Computed values

Task: estimate the r2SCAN result for monoclinic Cr<sub>2</sub>HfS<sub>4</sub> (chromium hafnium sulfide) [C2/m].
Answer: plasma energy ħω_p 2.69 eV, r.m.s. Fermi speed 3.62 ×10⁵ m/s, ρλ 26.9 ×10⁻¹⁶ Ω m², lowest plasma frequency ω<sub>p</sub> 1.61 eV, highest plasma frequency ω<sub>p</sub> in any direction 3.46 eV and ρ × λ (best axis) 17.9 ×10⁻¹⁶ Ω m²

Task: estimate the r2SCAN result for hexagonal Ni<sub>2</sub>TaSn intermetallic [P6<sub>3</sub>/mmc].
Answer: plasma energy ħω_p 3.01 eV, r.m.s. Fermi speed 2.89 ×10⁵ m/s, ρλ 16.4 ×10⁻¹⁶ Ω m², lowest plasma frequency ω<sub>p</sub> 2.84 eV, highest plasma frequency ω<sub>p</sub> in any direction 3.09 eV and ρ × λ (best axis) 16.0 ×10⁻¹⁶ Ω m²

Q: What does r2SCAN give for monoclinic Fe<sub>2</sub>Sb<sub>3</sub>As [Pm]?
A: The plasma energy ħω_p is 2.48 eV, the r.m.s. Fermi speed is 4.10 ×10⁵ m/s, the ρλ is 36.2 ×10⁻¹⁶ Ω m², the lowest plasma frequency ω<sub>p</sub> is 1.58 eV, the highest plasma frequency ω<sub>p</sub> in any direction is 3.62 eV and the ρ × λ (best axis) is 18.4 ×10⁻¹⁶ Ω m².

Task: estimate the r2SCAN result for orthorhombic Nb<sub>5</sub>Mo intermetallic [Cmmm].
Answer: plasma energy ħω_p 7.05 eV, r.m.s. Fermi speed 5.27 ×10⁵ m/s, ρλ 5.73 ×10⁻¹⁶ Ω m², lowest plasma frequency ω<sub>p</sub> 6.49 eV, highest plasma frequency ω<sub>p</sub> in any direction 7.99 eV and ρ × λ (best axis) 4.61 ×10⁻¹⁶ Ω m²

Task: estimate the r2SCAN result for cubic La<sub>3</sub>Pd<sub>20</sub>Si<sub>6</sub> (lanthanum palladium silicide) [Fm-3m].
Answer: plasma energy ħω_p 2.79 eV, r.m.s. Fermi speed 3.71 ×10⁵ m/s and ρλ 25.3 ×10⁻¹⁶ Ω m²

Q: What does r2SCAN give for orthorhombic Mn<sub>2</sub>FePt<sub>5</sub> intermetallic [Cmmm]?
A: The plasma energy ħω_p is 3.89 eV, the r.m.s. Fermi speed is 4.52 ×10⁵ m/s, the ρλ is 16.8 ×10⁻¹⁶ Ω m², the lowest plasma frequency ω<sub>p</sub> is 3.56 eV, the highest plasma frequency ω<sub>p</sub> in any direction is 4.46 eV and the ρ × λ (best axis) is 13.2 ×10⁻¹⁶ Ω m².

Q: What does r2SCAN give for Y2RhAu [P4/mmm]?
A: The plasma energy ħω_p is 6.21 eV, the r.m.s. Fermi speed is 7.55 ×10⁵ m/s, the ρλ is 9.75 ×10⁻¹⁶ Ω m², the lowest plasma frequency ω<sub>p</sub> is 6.12 eV, the highest plasma frequency ω<sub>p</sub> in any direction is 6.26 eV and the ρ × λ (best axis) is 9.55 ×10⁻¹⁶ Ω m².

Q: What does r2SCAN give for ScZn11Si [C2/m]?
A: The plasma energy ħω_p is 4.91 eV, the r.m.s. Fermi speed is 7.70 ×10⁵ m/s, the ρλ is 17.3 ×10⁻¹⁶ Ω m², the lowest plasma frequency ω<sub>p</sub> is 4.34 eV, the highest plasma frequency ω<sub>p</sub> in any direction is 5.69 eV and the ρ × λ (best axis) is 13.6 ×10⁻¹⁶ Ω m².

Task: estimate the r2SCAN result for monoclinic Ru<sub>4</sub>Rh<sub>3</sub>Pt<sub>2</sub> intermetallic [C2/m].
Answer: plasma energy ħω_p 5.90 eV, r.m.s. Fermi speed 4.49 ×10⁵ m/s, ρλ 6.93 ×10⁻¹⁶ Ω m², lowest plasma frequency ω<sub>p</sub> 5.82 eV, highest plasma frequency ω<sub>p</sub> in any direction 6.00 eV and ρ × λ (best axis) 6.80 ×10⁻¹⁶ Ω m²

Q: What does r2SCAN give for tetragonal Ca<sub>2</sub>PdZn<sub>3</sub>Al<sub>4</sub> intermetallic [P-4m2]?
A: The plasma energy ħω_p is 5.76 eV, the r.m.s. Fermi speed is 7.82 ×10⁵ m/s, the ρλ is 12.0 ×10⁻¹⁶ Ω m², the lowest plasma frequency ω<sub>p</sub> is 5.18 eV, the highest plasma frequency ω<sub>p</sub> in any direction is 6.02 eV and the ρ × λ (best axis) is 10.8 ×10⁻¹⁶ Ω m².

Q: What does r2SCAN give for monoclinic Sc<sub>2</sub>Mn<sub>4</sub>Co<sub>3</sub>C<sub>3</sub> (scandium manganese cobalt carbide) [C2/c]?
A: The plasma energy ħω_p is 1.41 eV, the r.m.s. Fermi speed is 1.85 ×10⁵ m/s, the ρλ is 49.1 ×10⁻¹⁶ Ω m², the lowest plasma frequency ω<sub>p</sub> is 0.67 eV, the highest plasma frequency ω<sub>p</sub> in any direction is 1.75 eV and the ρ × λ (best axis) is 33.6 ×10⁻¹⁶ Ω m².

Q: What does r2SCAN give for tetragonal LaPtAuSi<sub>2</sub> (lanthanum platinum gold silicide) [P4/nmm]?
A: The plasma energy ħω_p is 4.89 eV, the r.m.s. Fermi speed is 7.61 ×10⁵ m/s, the ρλ is 16.3 ×10⁻¹⁶ Ω m², the lowest plasma frequency ω<sub>p</sub> is 2.96 eV, the highest plasma frequency ω<sub>p</sub> in any direction is 5.61 eV and the ρ × λ (best axis) is 12.5 ×10⁻¹⁶ Ω m².

Q: What does r2SCAN give for FeRhP6 [C2/m]?
A: The plasma energy ħω_p is 0.68 eV, the r.m.s. Fermi speed is 2.19 ×10⁵ m/s, the ρλ is 248 ×10⁻¹⁶ Ω m², the lowest plasma frequency ω<sub>p</sub> is 0.63 eV, the highest plasma frequency ω<sub>p</sub> in any direction is 0.72 eV and the ρ × λ (best axis) is 210 ×10⁻¹⁶ Ω m².

Q: What does r2SCAN give for Au2AlSn2 [Cmc21]?
A: The plasma energy ħω_p is 3.75 eV, the r.m.s. Fermi speed is 7.13 ×10⁵ m/s, the ρλ is 26.1 ×10⁻¹⁶ Ω m², the lowest plasma frequency ω<sub>p</sub> is 2.48 eV, the highest plasma frequency ω<sub>p</sub> in any direction is 5.01 eV and the ρ × λ (best axis) is 15.3 ×10⁻¹⁶ Ω m².

Q: What does r²SCAN+rVV10 give for monoclinic CaYIn<sub>2</sub>Te<sub>4</sub> (calcium yttrium indium telluride) [P2/m]?
A: The plasma energy ħω_p is 1.74 eV, the r.m.s. Fermi speed is 2.73 ×10⁵ m/s, the ρλ is 52.9 ×10⁻¹⁶ Ω m², the lowest plasma frequency ω<sub>p</sub> is 1.34 eV, the highest plasma frequency ω<sub>p</sub> in any direction is 2.05 eV and the ρ × λ (best axis) is 41.3 ×10⁻¹⁶ Ω m².

Task: estimate the r2SCAN result for Pt2Ag4Au3 [C2/m].
Answer: plasma energy ħω_p 6.00 eV, r.m.s. Fermi speed 8.31 ×10⁵ m/s, ρλ 12.1 ×10⁻¹⁶ Ω m², lowest plasma frequency ω<sub>p</sub> 5.58 eV, highest plasma frequency ω<sub>p</sub> in any direction 6.33 eV and ρ × λ (best axis) 10.8 ×10⁻¹⁶ Ω m²